First-principles data

- Fe4Ru7PdSn4 in P-43m: DFT-r2SCAN calculated bandgap energy 0.0 eV